Formula	Case	Method	Remark	Result
atomic C adsorbed on Si-terminated NbSi2(10-12) precovered with 13.7 Si per nm²	1.53 nm² cell	rev-vdW-DF2	the layer has a lower arrangement that the search missed	net atoms-in-molecules (AIM) charge of the adsorbate -2.62 e; work function change upon adsorption, ΔΦ -0.05 eV; highest adsorbate normal-mode frequency (harmonic approximation) 738 cm-1
IrF6* on Si-terminated IrSi(011) (b < a < c) at a preadsorbed Si coverage of 7.6 nm⁻²	1.57 nm² cell	rev-vdW-DF2	the surface itself rearranges; an adsorbed state may be short-lived; it may split as it lands	net atoms-in-molecules (AIM) charge of the adsorbate -2.46 e; work function change upon adsorption, ΔΦ 0.88 eV; highest adsorbate normal-mode frequency (harmonic approximation) 636 cm-1
Co2(CO)6(tBu-C≡C-H) on bare Ir(111)	coverage 0.63 per nm², intact	r2SCAN+rVV10	partly dissociated, with a bond stretched by over 18%; at best metastable, as a reacted form is lower in r2SCAN+rVV10	net QTAIM charge of the adsorbate -0.50 e; adsorption-induced work function change -0.11 eV
AlF2 on the Al-terminated (110) surface of D0₂₃ ZrAl3	-	rev-vdW-DF2	-	net atoms-in-molecules (AIM) charge of the adsorbate -0.67 e; adsorption-induced work function change at a coverage of one adsorbate per 1.47 nm² 0.41 eV; highest adsorbate normal-mode frequency (harmonic approximation) 786 cm-1